formula; symmetry; method; result
Cu2 Na1 O4 Y1; P4/mmm; a learned potential, Reuss's bound at 300 K, on a structure that the potential relaxed and DFT didn't; MLIP-predicted bulk modulus (Reuss average) at room temperature 85 GPa
As1 Ga3 Sb2; Cmc2₁; r²SCAN+rVV10; heat of formation -0.24 eV per atom
LiNbO3-type ZnTiO3; R3c; a calculation of effective masses (r²SCAN on HSE06's structure, without spin-orbit coupling); "mh* along the lightest direction 2.218 mₑ; mh* along the heaviest direction 4.275 mₑ; splitting between the top two valence bands at the VBM 0.00 eV"
Ac4Sn3; I-43d; r²SCAN+rVV10; volume per atom 37.6 Å³ per atom